Simulation summary

With HSE06 ΔSCF on r2SCAN+rVV10 geometries, we obtain for a C atom (bonded to 2 H, C and S) of intact adsorbed EtSH on bare Si0.5Ge0.5(100) slab with surface dimers buckled in a p(2 × 2) pattern (coverage 0.82 per nm²) (remark: not checked against measurements; one random arrangement of the alloy; less sure, as electrons probably drifted into a level that the hole pulls down) a core-level C 1s binding-energy shift (relative to C bonded to 2 H, C and S in gaseous EtSH) of -0.83 eV.

With PBEsol on r2SCAN geometries, we obtain for interstitial Ga in TiTaN2 (I41/amd) (an ordered alloy) (remark: not checked against measurements; it pushes an atom of N off its site) a solution energy (against bulk Ga) of 9.57 eV.

Calculations on an O atom (bonded to 4 Zn; 2.63 Å from the defect) at interstitial H (charge -1; as a hydroxyl; nearest metals Zn at 2.2 Å, In at 2.5 Å, Zn at 2.5 Å, Zn at 2.6 Å and Zn at 2.7 Å) in non-crystalline In-Zn oxide of metal composition In:Zn = 1:2 with r2SCAN (remark: not checked against measurements; a learned potential made the glass; it may ionize in a larger cell; metals trap two of the electrons, and in HSE06 such forms are almost never as stable as charge +1; includes a lasting rearrangement of the glass; without the cell's charged background, about 0.2 eV higher per unit of positive charge; with the core hole its sign may differ) yield an initial-state O 1s binding-energy shift (relative to its element's mean in the defect-free film) of -0.18 eV and an initial-state O 1s binding-energy shift (relative to the same atom without the defect) of -0.31 eV.

Calculations on an O atom (neighbours Zn at 1.90 Å (which has 4 O), Zn at 1.99 Å (5 O), In at 2.03 Å (4 O); 3.15 Å from the defect) at an O vacancy holding one H (charge +1; as H on metal; the missing O was bonded to 1 In and 2 Zn; nearest metals Zn at 1.8 Å, Zn at 1.9 Å, In at 2.4 Å, In at 3.4 Å and Zn at 3.5 Å) in amorphous In-Zn oxide (In:Zn = 1:1) with r2SCAN (remark: not checked against measurements; a learned potential made the glass; without the cell's charged background, about 0.2 eV higher per unit of positive charge; with the core hole its sign may differ) yield an initial-state O 1s binding-energy shift (relative to its element's mean in the defect-free film) of -0.10 eV and an initial-state O 1s binding-energy shift (relative to the same atom without the defect) of 0.25 eV.

With r2SCAN+rVV10, we obtain for layered hexagonal (held flat) Al0.67Sc0.33N with Zn on 8.33% of the cation sites and Si on 8.33% of the cation sites (stress-free, one quasi-random Al24Sc16Si4Zn4N48 cell) (remark: not checked against measurements) an energy relative to the wurtzite phase of 114.6 meV per formula unit.

Calculations on Nb on Zr's site next to a vacancy of O in monoclinic ZrO2 (P21/c) (charge -2, spin 1/2, on the O site with 4 Zr at a mean 2.21 Å, about C1 symmetry, nucleus: O with 2 Zr at 1.99 to 2.08 Å and 1 Nb at 2.32 Å, 2.32 Å from the atom with the most spin) with r2SCAN on HSE06 geometries (remark: in a test radical the isotropic part was over 25% off the all-electron value) yield an isotropic ¹⁷O hyperfine coupling a of -11.7 MHz and an axial ¹⁷O hyperfine coupling b (A∥ = a + 2b) of -1.26 MHz.

With r2SCAN, we obtain for C_O close to the interface of the a-SiO2/a-InGaZnO4 heterostructure, model no. 2 (1.7 Å into the amorphous SiO2 from interface 1) (remark: one site in one model; a metastable level in HSE06; includes a wider rearrangement of the stack; an unsure charge correction; the same calculation in HSE06 missed its lab check) a transition level above valence band of amorphous InGaZnO4 (+4/+3) of 1.17 eV and a transition level above valence band of amorphous InGaZnO4 (+3/+2) of 1.07 eV.

Calculations on a Zn atom (bonded to 4 O; 2.32 Å from the defect) at interstitial H (charge -1; as a hydroxyl; nearest metals Zn at 2.3 Å, Zn at 2.3 Å, Ga at 2.4 Å, Zn at 2.4 Å and Zn at 2.6 Å) in non-crystalline Ga-Zn oxide of metal composition Ga:Zn = 1:5 with r2SCAN (remark: such values missed their lab check; a learned potential made the glass; it may ionize in a larger cell; metals trap two of the electrons, and in HSE06 such forms are almost never as stable as charge +1) yield a quadrupole coupling C_Q of ⁶⁷Zn of 17.2 MHz and a field-gradient asymmetry η of 0.46.

Calculations on an O atom (bonded to 1 In and 3 Zn at 1.97 to 2.09 Å) in non-crystalline In-Zn oxide of metal composition In:Zn = 5:1 (defect-free, quenched sample 3) with LAK on r2SCAN geometries (remark: such values missed their lab check; a learned potential made the glass; the sign means little, as η is near 1) yield a quadrupole coupling C_Q of ¹⁷O of 2.63 MHz.

With r2SCAN+rVV10//rev-vdW-DF2, we obtain for the reaction IrCl3* + Si* → IrCl2* + SiCl* on Ir(111) precovered with 7.8 Si per nm² (1.03 nm² cell) (remark: the same calculation in rev-vdW-DF2 missed its lab check on clean surfaces' barriers; only an estimate, as no saddle converged; the clean surface's value is doubtful; the top lies below the separated reactants or products) an energy of the transition state less that on the clean surface, both relative to the gas of 0.43 eV.

With r2SCAN, we obtain for a Zn atom (bonded to 4 O; 3.00 Å from the defect) at interstitial H (charge -1; as H on metal; nearest metals Zn at 1.6 Å, Ga at 1.7 Å, Zn at 3.0 Å, Ga at 3.2 Å and In at 3.3 Å) in melt-quenched amorphous InGaZnO4 (quench rate 3 K/ps) (remark: such values missed their lab check; a learned potential made the glass; usually not the lowest form at this charge) a quadrupole coupling C_Q of ⁶⁷Zn of 26.7 MHz and a field-gradient asymmetry η of 0.57.

With HSE06, we obtain for H_i in a-In-Ti-O (In:Ti = 5:1) (155-atom sample no. 3) (remark: a learned potential made the glass; the activation energy is too high, to judge by measurements on In-Ga-Zn oxides) a long-range migration barrier from the deepest site (charge +1) of 1.35 eV.